Computed values

Nb2O5 (amorphous), reaction Nb-O + HBr → Nb-Br + H-O of one molecule with one Nb-O bond, scission of a representative 1.91 Å bond, with 5 O around the attacked niobium and 2 Nb subtending 151° at the leaving oxygen / rev-vdW-DF2 on r2SCAN+rVV10 geometries (remark: the same calculation in r2SCAN+rVV10 missed its lab check on reaction energies; a learned potential made the glass; other bonds change too; the search is unsure in glasses with a metal; the molecule splits at another bond first; the attacked bond doesn't fully break) / ΔrE relative to the infinitely separated molecule and glass, negative if exoergic: 0.00 eV